Relaxed structures from a DFT study of an N vacancy near the interface of HfO2 on GaN(0001)

They can include metastable forms and reference structures, such as a clean host or a free molecule. Learned potentials proposed many of the starting structures, and made any amorphous part.

A reaction's end (Ga75H5Hf36N74O73, charge +2), relaxed in r2SCAN:
263
Lattice="11.4785 0 0 -0.4415 11.47 0 0.3635 -0.1144 23.3649" pbc="T T T"
N 6.72 0.416 0.08
N 8.946 2.6 0.084
N 5.776 3.377 0.086
N 2.573 3.967 0.104
N 4.903 6.374 0.116
N 10.243 7.871 0.08
N 1 10.268 0.104
N 0.564 1.59 0.19
N 10.965 4.72 0.15
N 1.84 7.028 0.173
N 6.999 8.634 0.204
N 4.171 9.359 0.214
N 8.009 5.636 0.267
N 9.331 10.925 0.321
N 3.67 0.98 0.367
Ga 0.537 8.458 0.608
Ga 4.373 4.565 0.704
Ga 1.247 5.226 0.728
Ga 8.814 9.078 0.697
Ga 2.803 10.602 0.748
Ga 8.483 0.844 0.772
Ga 10.725 2.904 0.807
Ga 7.545 3.786 0.77
Ga 9.83 6.111 0.807
Ga 3.597 7.623 0.825
Ga 5.846 10.081 0.828
Ga 5.396 1.626 0.861
Ga 2.244 2.198 0.882
Ga 6.633 6.859 0.932
Ga -0.341 11.39 0.979
N 8.47 0.758 2.748
N 4.441 4.573 2.719
N 1.347 5.289 2.749
N 0.488 8.412 2.685
N 8.881 9.134 2.717
N 5.381 1.539 2.801
N 2.268 2.258 2.83
N 10.676 3.001 2.79
N 7.575 3.814 2.752
N 9.774 6.102 2.775
N 6.66 6.855 2.847
N 3.583 7.622 2.814
N 5.825 9.972 2.797
N 2.728 10.667 2.757
N -0.373 11.41 2.884
Ga 1.786 7.096 2.954
Ga 6.715 0.273 3.418
Ga 3.614 0.982 3.395
Ga 8.898 2.531 3.399
Ga 5.8 3.331 3.385
Ga 2.706 4.049 3.387
Ga 11.064 4.795 3.393
Ga 8.015 5.584 3.417
Ga 4.892 6.321 3.41
Ga 10.207 7.89 3.364
Ga 7.13 8.665 3.398
Ga 4.059 9.431 3.384
Ga 0.987 10.148 3.409
Ga 9.306 10.91 3.402
Ga 0.504 1.746 3.451
N 5.802 3.313 5.346
N 10.23 7.871 5.348
N 6.705 0.241 5.365
N 3.605 0.989 5.354
N 0.503 1.76 5.398
N 8.9 2.527 5.369
N 2.706 4.086 5.357
N 11.096 4.829 5.368
N 8.015 5.589 5.375
N 4.9 6.349 5.367
N 7.133 8.643 5.364
N 4.04 9.404 5.354
N 0.969 10.136 5.374
N 9.33 10.92 5.364
H 1.766 7.092 5.61
Ga 11.527 -0.024 6.003
Ga 8.466 0.738 6.017
Ga 5.377 1.513 5.973
Ga 2.279 2.253 5.988
Ga 10.649 3.024 6.038
Ga 7.574 3.798 5.999
Ga 4.484 4.563 6.007
Ga 9.771 6.098 6.027
Ga 6.705 6.866 6.015
Ga 8.88 9.157 6.031
Ga 5.833 9.937 6.006
Ga 2.728 10.686 6.011
Ga 1.339 5.192 6.08
Ga 3.767 7.682 6.086
Ga 0.392 8.473 6.088
N 11.54 -0.021 7.95
N 5.386 1.492 7.909
N 2.281 2.273 7.926
N 7.587 3.796 7.946
N 4.489 4.571 7.939
N 5.803 9.909 7.949
N 2.718 10.677 7.947
N 8.471 0.72 7.966
N 10.674 3.049 8.003
N 1.382 5.335 7.986
N 9.776 6.101 7.98
N 6.672 6.873 7.969
N 3.578 7.625 7.975
N 0.49 8.379 7.988
N 8.896 9.151 7.982
Ga 5.812 3.268 8.546
Ga 6.695 0.218 8.597
Ga 3.624 1.006 8.55
Ga 0.533 1.75 8.61
Ga 8.892 2.5 8.594
Ga 2.743 4.036 8.576
Ga 7.997 5.588 8.597
Ga 4.919 6.338 8.629
Ga 1.818 7.119 8.639
Ga 4.05 9.431 8.626
Ga 0.947 10.199 8.592
Ga 11.078 4.841 8.67
Ga 10.178 7.874 8.677
Ga 7.126 8.662 8.652
Ga 9.353 10.928 8.655
N 6.699 0.2 10.535
N 3.643 1.007 10.465
N 5.812 3.254 10.463
N 2.764 4.035 10.496
N 7.977 5.585 10.537
N 0.934 10.194 10.511
N 0.564 1.761 10.573
N 8.893 2.48 10.555
N 4.878 6.354 10.575
N 1.798 7.115 10.595
N 10.185 7.877 10.618
N 7.116 8.678 10.597
N 4.029 9.414 10.56
N 9.377 10.931 10.612
N 11.105 4.855 10.661
Ga 2.368 2.261 11.148
Ga 10.671 3.022 11.091
Ga 7.547 3.779 11.062
Ga 4.529 4.524 11.146
Ga 0.465 8.448 11.143
Ga 2.708 10.719 11.1
Ga 8.44 0.667 11.185
Ga 5.397 1.492 11.172
Ga 1.47 5.274 11.165
Ga 6.672 6.893 11.164
Ga 3.567 7.655 11.215
Ga 11.575 -0.021 11.275
Ga 9.696 6.115 11.316
Ga 5.772 9.943 11.288
Ga 8.876 9.16 11.367
O 10.595 2.804 12.935
O 7.509 3.666 12.919
H 8.858 9.244 12.914
O 2.494 11.036 12.87
O 5.369 1.281 12.969
O 2.502 2.391 13.029
O 4.815 4.22 12.959
O 2.075 5.272 12.958
O 6.407 6.893 12.995
O 0.623 8.628 13.004
O 0.326 0.087 13.137
O 8.303 0.608 13.099
O 9.231 6.231 13.078
O 3.386 7.87 13.085
O 5.625 9.929 13.136
Hf 8.81 2.467 13.914
Hf 1.533 7.048 13.908
Hf 0.696 1.939 14.001
Hf 6.467 5.098 14.1
Hf 3.921 0.828 14.174
Hf 5.135 8.033 14.197
Hf 1.227 10.203 14.347
Hf 3.367 4.352 14.363
O 4.714 6.031 14.625
Hf 6.875 11.085 14.639
O 11.438 5.981 14.678
Hf 9.43 6.192 15.018
O 6.815 9.005 14.967
O 8.917 4.113 15.057
O 1.882 0.813 15.165
O 1.488 3.418 15.207
O 3.084 10.445 15.165
O 10.456 1.854 15.375
O 2.421 5.925 15.438
O 7.747 1.703 15.523
O 3.983 2.538 15.457
O 1.445 8.287 15.49
O 5.561 0.392 15.551
O 7.433 6.339 15.581
O 6.026 4.101 15.786
O 11.324 10.172 15.803
O 8.546 10.725 15.867
O 4.288 8.373 16.122
O 9.7 7.944 16.229
Hf 0.698 4.954 16.329
Hf 7.834 8.835 16.644
Hf 10.7 0.18 16.678
Hf 6.009 2.224 16.704
O 9.982 5.262 16.846
Hf 9.36 3.143 16.908
Hf 4.19 10.385 16.854
Hf 2.523 2.208 17.037
Hf 2.981 7.127 17.023
O 6.239 10.171 17.118
Hf 0.001 8.598 17.175
O 4.652 5.869 17.324
O 2.433 4.348 17.362
Hf 6.683 5.464 17.419
O 0.837 1.218 17.549
O 0.722 6.597 17.523
O 7.535 3.446 17.591
O 11.379 3.63 17.635
O 3.546 0.509 17.707
O 6.899 7.507 17.909
O 2.067 8.903 17.873
O 9.796 1.438 18.046
O 4.423 2.819 18.106
O 10.654 10.208 18.2
O 6.12 0.923 18.354
O 8.217 9.577 18.65
Hf 3.835 4.716 18.792
Hf 10.398 5.604 18.85
O 8.422 5.789 18.802
O 4.436 9.842 18.849
O 3.066 6.715 19.107
O 10.409 7.642 19.124
Hf 6.397 10.573 19.14
Hf 11.518 2.261 19.19
O 5.873 4.839 19.246
O 2.129 2.734 19.332
Hf 4.325 1.126 19.619
O 10.048 3.71 19.637
Hf 7.945 7.587 19.689
Hf 2.864 8.947 19.72
Hf 9.649 10.483 19.948
O 11.399 0.572 20.321
O 2.349 10.745 20.338
O 8.364 0.17 20.421
O 6.461 8.926 20.415
O 5.714 0.044 20.74
O 5.536 2.499 20.7
O 1.328 5.14 20.752
O 3.891 4.703 20.949
O 1.356 7.917 20.862
O 9.038 8.757 21.005
Hf 6.156 4.398 21.146
O 10.046 5.894 21.072
O 4.009 7.944 21.143
O 6.901 6.463 21.165
O 11.173 9.865 21.242
O 2.954 1.487 21.345
O 11.67 2.86 21.293
O 7.926 3.408 21.272
Hf 10.835 7.828 21.264
Hf 2.137 3.344 21.399
Hf 2.641 6.44 21.383
Hf 7.089 1.324 21.483
Hf 1.437 -0.043 21.599
Hf 9.975 3.923 21.657
Hf 5.817 8.026 22.015
H 8.27 5.757 22.639
H 3.982 0.973 22.712
H 9.801 10.816 22.674

A reaction's end (Ga75H5Hf36N74O73, charge +2), relaxed in r2SCAN:
263
Lattice="11.4785 0 0 -0.4415 11.47 0 0.3635 -0.1144 23.3649" pbc="T T T"
N 6.73 0.423 0.088
N 0.551 1.597 0.132
N 8.934 2.61 0.086
N 5.805 3.373 0.06
N 4.906 6.429 0.116
N 1.864 7.095 0.126
N 10.262 7.883 0.09
N 1.004 10.281 0.114
N 10.918 4.735 0.178
N 7.013 8.654 0.202
N 4.183 9.354 0.229
N 3.698 0.955 0.295
N 7.992 5.653 0.274
N 9.332 10.942 0.321
N 2.584 3.998 0.384
Ga 4.484 4.624 0.646
Ga 1.166 5.38 0.666
Ga 0.556 8.468 0.66
Ga 8.828 9.092 0.704
Ga 8.485 0.855 0.792
Ga 2.241 2.078 0.823
Ga 10.71 2.921 0.811
Ga 7.557 3.799 0.79
Ga 9.801 6.14 0.838
Ga 5.855 10.088 0.844
Ga 2.811 10.585 0.751
Ga 5.406 1.631 0.855
Ga 6.639 6.895 0.95
Ga 3.572 7.634 0.877
Ga -0.344 11.39 0.974
Ga 2.671 4.059 2.556
N 4.488 4.602 2.684
N 1.306 5.372 2.718
N 0.506 8.415 2.713
N 8.887 9.147 2.719
N 8.473 0.774 2.759
N 5.377 1.552 2.792
N 2.261 2.216 2.784
N 10.685 3.013 2.789
N 7.573 3.826 2.764
N 9.764 6.118 2.793
N 3.574 7.631 2.841
N 5.83 9.984 2.805
N 2.738 10.682 2.755
N 6.655 6.872 2.858
N -0.37 11.43 2.876
Ga 1.79 7.124 3.262
Ga 6.716 0.284 3.429
Ga 3.622 0.991 3.415
Ga 8.904 2.545 3.415
Ga 5.795 3.338 3.4
Ga 11.066 4.811 3.41
Ga 8.008 5.6 3.437
Ga 4.887 6.341 3.439
Ga 10.214 7.908 3.386
Ga 7.138 8.68 3.415
Ga 4.064 9.44 3.406
Ga 0.99 10.163 3.42
Ga 9.312 10.922 3.41
Ga 0.502 1.759 3.467
H 2.705 4.133 4.573
N 6.704 0.247 5.372
N 3.602 1.005 5.363
N 0.51 1.762 5.404
N 8.917 2.541 5.378
N 5.804 3.32 5.354
N 11.113 4.848 5.377
N 8.006 5.602 5.388
N 4.894 6.363 5.385
N 10.239 7.885 5.359
N 7.143 8.656 5.373
N 4.038 9.397 5.368
N 0.97 10.136 5.379
N 9.334 10.93 5.366
N 2.697 4.114 5.583
Ga 8.472 0.747 6.02
Ga 5.379 1.519 5.985
Ga 2.265 2.239 6.038
Ga 10.677 3.053 6.049
Ga 7.585 3.807 6.007
Ga 9.771 6.111 6.024
Ga 6.689 6.889 6.027
Ga 3.612 7.642 6.048
Ga 0.499 8.377 6.041
Ga 8.901 9.162 6.037
Ga 5.824 9.928 6.013
Ga 2.729 10.683 6.011
Ga 11.094 11.433 6.008
Ga 4.533 4.591 6.058
Ga 1.345 5.447 6.069
N 5.391 1.498 7.917
N 2.724 10.681 7.949
N 11.543 -0.015 7.953
N 8.477 0.726 7.968
N 2.284 2.271 7.96
N 10.683 3.055 8.013
N 7.59 3.8 7.953
N 4.503 4.579 7.974
N 1.381 5.359 8.008
N 9.777 6.106 7.981
N 6.674 6.881 7.979
N 3.575 7.627 7.98
N 0.499 8.379 7.981
N 8.899 9.158 7.988
N 5.809 9.912 7.955
Ga 6.702 0.218 8.595
Ga 3.632 1.002 8.558
Ga 0.533 1.75 8.621
Ga 8.899 2.506 8.593
Ga 5.819 3.271 8.56
Ga 2.736 4.055 8.574
Ga 8.001 5.596 8.596
Ga 4.918 6.358 8.637
Ga 4.053 9.422 8.615
Ga 0.948 10.191 8.576
Ga 11.089 4.853 8.666
Ga 1.823 7.132 8.665
Ga 10.193 7.882 8.662
Ga 7.133 8.666 8.656
Ga 9.358 10.93 8.654
N 6.71 0.196 10.533
N 3.656 1 10.471
N 5.816 3.253 10.474
N 2.768 4.036 10.501
N 7.98 5.585 10.537
N 0.938 10.191 10.502
N 0.567 1.759 10.585
N 8.899 2.48 10.558
N 4.882 6.357 10.589
N 1.803 7.118 10.625
N 10.19 7.88 10.613
N 7.122 8.674 10.604
N 4.037 9.411 10.559
N 9.383 10.93 10.613
N 11.11 4.859 10.666
Ga 2.38 2.258 11.134
Ga 10.676 3.028 11.084
Ga 7.553 3.781 11.056
Ga 0.466 8.45 11.143
Ga 2.711 10.711 11.085
Ga 8.448 0.666 11.18
Ga 5.411 1.488 11.166
Ga 4.531 4.525 11.153
Ga 1.476 5.273 11.17
Ga 6.677 6.891 11.172
Ga 3.574 7.658 11.225
Ga 11.582 -0.03 11.266
Ga 9.7 6.118 11.306
Ga 5.778 9.94 11.287
Ga 8.882 9.158 11.365
O 10.599 2.809 12.933
O 7.504 3.655 12.913
H 8.865 9.249 12.915
O 2.5 11.01 12.863
O 5.412 1.259 12.964
O 2.523 2.344 13.013
O 4.822 4.219 12.971
O 2.099 5.267 12.964
O 6.409 6.874 13.008
O 0.623 8.626 13.008
O 0.335 0.064 13.135
O 8.318 0.604 13.102
O 9.219 6.243 13.066
O 3.393 7.869 13.102
O 5.643 9.92 13.14
Hf 8.816 2.466 13.897
Hf 1.535 7.039 13.901
Hf 0.703 1.922 13.959
Hf 3.951 0.796 14.136
Hf 6.478 5.081 14.111
Hf 5.139 8.014 14.208
Hf 1.232 10.184 14.343
Hf 3.383 4.354 14.38
O 4.722 6.024 14.646
Hf 6.893 11.064 14.627
O 11.427 5.973 14.658
O 8.878 4.124 15.031
Hf 9.417 6.209 15.002
O 6.817 8.998 14.981
O 1.479 3.417 15.131
O 1.899 0.822 15.175
O 3.097 10.428 15.155
O 10.46 1.846 15.359
O 4.021 2.496 15.417
O 2.413 5.929 15.438
O 5.589 0.361 15.55
O 7.756 1.723 15.539
O 1.429 8.285 15.486
O 7.42 6.341 15.607
O 5.992 4.095 15.804
O -0.139 10.193 15.808
O 8.553 10.722 15.888
O 4.285 8.341 16.145
O 9.705 7.949 16.227
Hf 0.686 4.921 16.291
Hf 10.701 0.194 16.682
Hf 6.024 2.206 16.703
Hf 7.827 8.81 16.665
O 9.954 5.272 16.808
Hf 4.209 10.351 16.84
Hf 2.547 2.124 16.916
Hf 9.326 3.138 16.878
Hf 2.97 7.086 17.046
O 6.251 10.147 17.144
O 2.453 4.232 17.247
Hf 0.008 8.595 17.165
Hf 6.619 5.469 17.433
O 4.582 5.829 17.359
O 0.725 6.561 17.498
O 0.869 1.26 17.599
O 7.511 3.454 17.596
O 11.321 3.624 17.584
O 3.543 0.444 17.689
O 6.863 7.51 17.939
O 2.088 8.874 17.882
O 9.792 1.459 18.036
O 4.328 2.713 18.152
O 10.679 10.219 18.191
O 6.155 0.924 18.361
O 8.246 9.559 18.655
Hf 3.726 4.602 18.821
Hf 10.345 5.64 18.784
O 8.377 5.794 18.771
O 4.441 9.922 18.878
O 10.451 7.657 19.096
Hf 6.443 10.565 19.149
Hf 11.508 2.336 19.198
O 5.786 4.772 19.238
O 2.978 6.597 19.154
O 1.946 3.205 19.47
Hf 4.379 1.009 19.619
O 10.065 3.787 19.634
Hf 7.944 7.577 19.727
Hf 2.86 8.993 19.729
Hf 9.686 10.485 19.938
O 11.449 0.588 20.273
O 8.409 0.175 20.418
O 6.493 8.931 20.43
O 2.41 10.786 20.373
O 5.55 2.449 20.719
O 5.781 0.012 20.771
O 1.377 7.977 20.825
O 3.816 4.679 21.02
O 9.943 5.965 21.039
O 9.077 8.755 20.998
Hf 6.148 4.358 21.115
O 4.034 8.015 21.104
O 2.894 1.569 21.227
O 7.936 3.42 21.244
O 1.185 5.257 21.22
O 6.859 6.449 21.155
O 11.191 9.884 21.244
O 11.567 2.844 21.325
Hf 10.87 7.82 21.269
Hf 2.676 6.48 21.36
Hf 7.136 1.325 21.494
Hf 2.018 3.396 21.49
Hf 1.432 -0.013 21.59
Hf 9.95 3.992 21.659
Hf 5.808 8.044 22.033
H 4.05 0.928 22.641
H 8.246 5.776 22.646
H 9.791 10.835 22.673

A reaction's end (Ga75H5Hf36N74O73, charge +2), relaxed in HSE06:
263
Lattice="11.4785 0 0 -0.4415 11.47 0 0.3635 -0.1144 23.3649" pbc="T T T"
N 6.723 0.422 0.09
N 8.947 2.602 0.1
N 5.776 3.387 0.096
N 2.576 3.973 0.12
N 4.9 6.388 0.131
N 10.244 7.872 0.087
N 0.998 10.273 0.115
N 0.568 1.599 0.208
N 10.96 4.719 0.171
N 1.844 7.034 0.206
N 6.999 8.638 0.214
N 4.173 9.365 0.225
N 8.007 5.64 0.278
N 9.334 10.929 0.333
N 3.667 0.988 0.366
Ga 0.535 8.464 0.617
Ga 4.374 4.574 0.713
Ga 1.245 5.225 0.739
Ga 8.817 9.081 0.705
Ga 8.485 0.847 0.786
Ga 10.724 2.906 0.824
Ga 7.545 3.79 0.778
Ga 9.827 6.114 0.816
Ga 3.603 7.635 0.845
Ga 5.847 10.085 0.836
Ga 2.802 10.61 0.753
Ga 5.394 1.633 0.863
Ga 2.247 2.204 0.896
Ga 6.635 6.864 0.942
Ga -0.339 11.396 0.987
N 4.441 4.579 2.728
N 0.487 8.416 2.692
N 8.881 9.137 2.724
N 8.47 0.762 2.757
N 5.38 1.543 2.803
N 2.27 2.262 2.841
N 10.676 3.004 2.802
N 7.574 3.818 2.759
N 1.346 5.292 2.758
N 9.774 6.106 2.783
N 3.582 7.627 2.828
N 5.825 9.977 2.803
N 2.729 10.672 2.761
N 6.66 6.859 2.855
Ga 1.785 7.099 2.942
N -0.372 11.414 2.892
Ga 6.714 0.278 3.42
Ga 3.615 0.986 3.4
Ga 8.897 2.535 3.405
Ga 5.799 3.335 3.388
Ga 2.707 4.054 3.392
Ga 11.063 4.799 3.398
Ga 8.015 5.587 3.422
Ga 4.892 6.326 3.417
Ga 10.207 7.894 3.368
Ga 7.13 8.669 3.401
Ga 4.059 9.436 3.388
Ga 0.988 10.152 3.411
Ga 9.308 10.914 3.406
Ga 0.505 1.75 3.457
N 5.802 3.316 5.348
N 6.705 0.245 5.367
N 3.606 0.991 5.356
N 0.504 1.764 5.402
N 8.9 2.53 5.372
N 2.708 4.088 5.361
N 11.096 4.832 5.372
N 8.017 5.591 5.378
N 4.902 6.352 5.372
N 10.23 7.875 5.35
N 7.132 8.646 5.366
N 4.041 9.408 5.357
N 0.97 10.14 5.375
N 9.33 10.923 5.366
H 1.772 7.095 5.601
Ga 11.528 -0.02 6
Ga 8.466 0.741 6.016
Ga 5.378 1.517 5.973
Ga 2.282 2.255 5.987
Ga 10.648 3.027 6.037
Ga 7.573 3.801 6
Ga 4.485 4.566 6.008
Ga 9.772 6.101 6.026
Ga 6.707 6.868 6.014
Ga 8.878 9.16 6.028
Ga 5.834 9.942 6.005
Ga 2.729 10.688 6.011
Ga 1.338 5.188 6.081
Ga 3.776 7.687 6.088
Ga 0.386 8.483 6.088
N 11.541 -0.019 7.945
N 5.386 1.495 7.908
N 2.282 2.275 7.924
N 7.586 3.8 7.946
N 4.49 4.573 7.939
N 5.803 9.91 7.947
N 2.72 10.679 7.946
N 8.471 0.723 7.963
N 10.674 3.051 8.001
N 1.382 5.337 7.983
N 9.777 6.103 7.977
N 6.673 6.875 7.966
N 3.58 7.628 7.973
N 0.491 8.382 7.983
N 8.896 9.153 7.978
Ga 3.625 1.008 8.547
Ga 5.813 3.27 8.544
Ga 6.695 0.22 8.591
Ga 0.534 1.753 8.601
Ga 8.891 2.503 8.589
Ga 2.743 4.039 8.572
Ga 7.999 5.591 8.594
Ga 4.92 6.34 8.626
Ga 1.82 7.121 8.631
Ga 7.126 8.662 8.645
Ga 4.051 9.433 8.623
Ga 0.949 10.202 8.587
Ga 9.355 10.931 8.646
Ga 11.079 4.843 8.664
Ga 10.18 7.877 8.668
N 6.699 0.199 10.528
N 3.643 1.01 10.461
N 8.892 2.483 10.549
N 5.813 3.255 10.462
N 2.762 4.037 10.49
N 7.978 5.587 10.532
N 0.937 10.197 10.503
N 0.565 1.764 10.562
N 4.878 6.354 10.569
N 1.8 7.117 10.585
N 10.191 7.88 10.606
N 7.116 8.675 10.588
N 4.029 9.415 10.557
N 9.38 10.934 10.6
N 11.106 4.855 10.651
Ga 2.367 2.264 11.138
Ga 10.672 3.023 11.078
Ga 7.548 3.782 11.057
Ga 4.526 4.524 11.137
Ga 0.469 8.451 11.132
Ga 2.709 10.722 11.095
Ga 8.441 0.668 11.17
Ga 5.397 1.49 11.168
Ga 1.468 5.278 11.152
Ga 6.672 6.893 11.161
Ga 3.567 7.655 11.208
Ga 11.577 -0.018 11.261
Ga 9.7 6.119 11.304
Ga 8.879 9.161 11.347
Ga 5.775 9.941 11.279
O 10.594 2.788 12.919
O 7.509 3.674 12.917
O 2.059 5.279 12.949
H 8.86 9.249 12.899
O 2.497 11.034 12.866
O 5.368 1.266 12.963
O 2.492 2.394 13.019
O 4.794 4.218 12.952
O 6.401 6.88 12.991
O 0.636 8.628 12.991
O 0.332 0.088 13.123
O 8.305 0.608 13.083
O 9.259 6.245 13.066
O 3.391 7.862 13.078
O 5.64 9.917 13.128
Hf 8.81 2.465 13.899
Hf 1.533 7.052 13.906
Hf 0.693 1.937 13.991
Hf 6.438 5.087 14.097
Hf 3.92 0.823 14.172
Hf 5.137 8.028 14.194
Hf 1.224 10.208 14.336
Hf 3.344 4.348 14.352
O 4.703 6.026 14.621
Hf 6.872 11.084 14.616
O 11.439 5.991 14.686
O 8.959 4.101 15.04
Hf 9.427 6.193 15.004
O 6.808 9.008 14.977
O 1.881 0.816 15.154
O 1.477 3.421 15.195
O 3.078 10.454 15.165
O 10.454 1.844 15.362
O 3.974 2.529 15.448
O 2.415 5.927 15.43
O 7.736 1.704 15.496
O 1.432 8.298 15.48
O 5.564 0.379 15.552
O 7.429 6.296 15.56
O 6.011 4.09 15.789
O 11.319 10.178 15.792
O 8.534 10.738 15.869
O 4.275 8.369 16.114
O 9.692 7.947 16.22
Hf 0.695 4.957 16.326
Hf 10.707 0.185 16.678
Hf 6.019 2.217 16.701
Hf 7.84 8.864 16.651
O 9.971 5.272 16.841
Hf 9.368 3.145 16.886
Hf 4.184 10.373 16.856
Hf 2.534 2.204 17.027
Hf 2.981 7.111 17.029
O 6.227 10.153 17.141
Hf 0.002 8.593 17.15
O 2.442 4.339 17.337
O 4.648 5.87 17.339
Hf 6.678 5.458 17.412
O 0.839 1.238 17.547
O 0.735 6.601 17.505
O 7.541 3.442 17.569
O 11.358 3.65 17.642
O 3.542 0.503 17.713
O 6.926 7.495 17.889
O 2.077 8.885 17.873
O 9.803 1.451 18.03
O 4.412 2.798 18.109
O 10.645 10.199 18.183
O 6.123 0.915 18.355
O 8.214 9.57 18.659
Hf 3.828 4.698 18.796
Hf 10.367 5.594 18.847
O 8.403 5.772 18.816
O 4.421 9.862 18.862
O 3.051 6.689 19.12
O 10.417 7.624 19.125
Hf 11.517 2.27 19.193
O 5.866 4.812 19.237
Hf 6.395 10.561 19.152
O 2.098 2.812 19.347
Hf 4.352 1.097 19.616
O 10.058 3.714 19.658
Hf 7.934 7.58 19.692
Hf 2.861 8.927 19.727
Hf 9.657 10.471 19.944
O 11.414 0.559 20.298
O 8.375 0.158 20.423
O 6.457 8.904 20.411
O 2.348 10.713 20.36
O 5.737 0.035 20.745
O 5.553 2.479 20.707
O 3.891 4.693 20.949
O 1.315 5.146 20.877
O 1.367 7.908 20.885
O 9.043 8.74 20.994
Hf 6.165 4.379 21.134
O 10.04 5.892 21.075
O 6.888 6.452 21.171
O 4.014 7.943 21.152
O 11.166 9.859 21.245
O 2.948 1.475 21.318
O 11.663 2.835 21.304
O 7.934 3.394 21.286
Hf 10.839 7.815 21.263
Hf 2.129 3.338 21.413
Hf 2.658 6.434 21.418
Hf 7.108 1.318 21.487
Hf 1.438 -0.051 21.594
Hf 9.989 3.922 21.674
Hf 5.817 8.02 22.027
H 3.97 0.983 22.714
H 8.267 5.758 22.652
H 9.806 10.816 22.689
